Calculated properties

| Compound | System | Method | Remark | Oxygen-17 quadrupolar coupling C_Q [MHz] |
|---|---|---|---|---|
| amorphous oxide of In and Ga in the atomic ratio 1:5 | O atom (bonded to 2 Ga; 3.18 Å from the defect) at an O vacancy (charge 0; the missing O was bonded to 1 In and 2 Ga; nearest metals Ga at 1.3 Å, Ga at 1.8 Å, In at 2.4 Å, Ga at 3.3 Å and Ga at 3.6 Å) | LAK on r²SCAN geometries | such values missed their lab check; a learned potential made the glass | -4.97 |